First-principles data

At the DFT-r2SCAN level, the nitrogen-vacancy–hydrogen complex near the interface of Al$_2$O$_3$-capped GaN(0001) (d = 1.5 Å into GaN, interface 1: Ga-polar GaN(0001)/Al$_2$O$_3$) (remark: one site in one model; the passivant doesn't stay bonded at the defect; includes a wider rearrangement of the stack; its depth differs with its charge; the same calculation in HSE06 missed its lab check) shows an E(+4/+2) − E$_V$, with E$_V$ of GaN of 0.86 eV and an E(+2/0) − E$_V$, with E$_V$ of GaN of 1.94 eV.
According to TASK, interstitial H in the near-interface region of the Al$_2$SiO$_5$/GaN(0001) system (GaN side of interface 1 ((0001) Ga face, adjoining Al$_2$SiO$_5$), distance 1.8 Å, bonded neighbors 1 N for charge +1 and 1 Ga for charge -1) (remark: one site in one model; its depth differs with its charge; the same calculation in HSE06 missed its lab check) has an E(+1/-1) − E$_V$, with E$_V$ of GaN of 2.13 eV.
At the TASK level, the H interstitial at Si$_3$N$_4$/polar GaN interfaces (depth 2.5 Å in GaN from interface 2 (N-polar (000$\bar{1}$) GaN/Si$_3$N$_4$), q = +1: bonded to 1 N, q = -1: bonded to 2 Ga) (remark: one site in one model; one charge is only metastable; the H stays a proton, with its electrons on the stack's own atoms; the same calculation in HSE06 missed its lab check) shows an E(+1/0) − E$_V$, with E$_V$ of GaN of 3.15 eV.
At the DFT-r2SCAN level, the V_Ga-H complex near the interface of SiO$_2$ on polar GaN faces (d = 3.3 Å into GaN, interface 1: Ga-polar GaN(0001)/SiO$_2$) (remark: one site in one model; one charge is only metastable; a broken-symmetry spin state; the same calculation in HSE06 missed its lab check) shows an E(+1/0) − E$_V$, with E$_V$ of GaN of -0.03 eV.